First-principles data

compound & case & functional & remark & result \\
\hline
a-SiO2 with a surface OH coverage of 4.1 per nm² & reaction C4H10O3P* + H* → BuPO3H2 at a full inhibitor layer of butylphosphonic acid (bound by BuPO3H2 + OH* → PC4H10O3* + H2O; 3.4 per nm²), A = 1.45 nm² per cell & ωB97M-V//r2SCAN+rVV10 & r2SCAN+rVV10 missed its lab check on layers' densities and losses; one patch of a glass that a learned potential made; the slab has a lower form & energy barrier 2.33 eV \\
(OH + H)/Si(100)-(2×1) at one pair per dimer with all OH along the same edge of the row & reaction O-H* + SiH(NMe2)3 → O-SiH(NMe2)2* + HNMe2 (first ligand exchange), in-plane supercell area of 1.18 nm² & HSE06-D3(BJ)//r2SCAN+rVV10 with a ωB97M-V cluster correction & r2SCAN+rVV10 missed its lab check on barriers & barrier height ΔE‡ referenced to the adsorbed reactant state 0.38 eV; TS energy relative to isolated reactants -0.42 eV; E(TS) − E(adsorbed products) 1.26 eV; overall barrier Eb (biggest climb from any state to a downstream state, up to and including desorption) 0.43 eV \\
(001)-(2×1) surface of Si with a Ge surface layer one atom thick, clean away from the reaction site & reaction Cl* + H* → HCl(g) (recombinative desorption) at neighbouring atoms of two dimers in one row (Ge-Cl and Ge-H), A = 2.36 nm² per surface cell & RPBE//r2SCAN+rVV10 & r2SCAN+rVV10 missed its lab check on barriers & energy barrier 1.13 eV; reverse activation barrier measured from the adsorbed final state 0.01 eV; max(Ej − Ei) over all states i and later states j of the reaction path, including the desorbed state 1.14 eV \\
Cu2O(100) with 5.6 bridging OH per nm² (a model of copper's native oxide) & reaction C5H7O2* + H* → Hacac at a full inhibitor layer of acetylacetone (enol) (bound by Hacac + OH* → C5H7O2* + H2O; 2.8 per nm²), 1.43 nm² cell & r2SCAN+rVV10 & this method missed its lab check on layers' densities and losses; the saddle may be that of another motion & energy barrier 1.87 eV \\